Calculated properties

bare Cu(110), reaction SiH4 → SiH3* + H* (dissociative adsorption), 1.08 nm² cell by r2SCAN+rVV10 → d(Si–H) at the TS (bond cleaved) 1.92 Å, lower limit of the transition-state imaginary frequency 462 cm⁻¹